Simulation summary

CaCu5-type Cu$_{5}$Sr, (0001) facet; r2SCAN meta-GGA; specific surface energy 1.3 J m-2
⅓ Cl + ⅓ F + ⅓ H on diamond (111) at +2% strain; DFT (PBEsol) (remark: counted from the hydrogen-terminated face); additional surface stress -2.97 N/m
cristobalite-like GeSe2 in I-42d; r2SCAN+rVV10; calculated bandgap energy 1.8 eV; vs experimental value: GeSe2 (amorphous): optical gap 2.25 eV
In$_{2}$Rh$_{3}$Ge$_{5}$ in I4/mmm, H in an interstitial position ($\mathrm{H_{i}}$); r2SCAN meta-GGA; binding energy of a single interstitial H atom -0.62 eV; ΔV on adding one H atom 1.9 Å³; M$_{tot}$(host cell + one H atom) − M$_{tot}$(host cell) 0.00 μB
ThCu$_{2}$N$_{2}$ in P$\bar{3}$m1, (10$\bar{1}$1) facet; r2SCAN meta-GGA (remark: perhaps lowered by a distortion); specific surface energy 0.7 J m-2
Y4Ge3SiO14 in R-3m; r2SCAN meta-GGA; ΔH$_{f}$ -3.0 eV/atom
H$_{3}$C–Si–NH–Si(O)–Br surface dimer under +0.5% strain; DFT (PBE); E$_{strain}$ + E$_{steric}$ 1.00 eV per dimer; ionization potential 4.65 eV
TiAu$_{2}$PdO$_{6}$ in C2/m, (001) facet; HSE06, with the vacuum from r2SCAN+rVV10; HSE06 depth of the valence band maximum below the vacuum level 7.73 eV; electron affinity χ calculated with HSE06 5.06 eV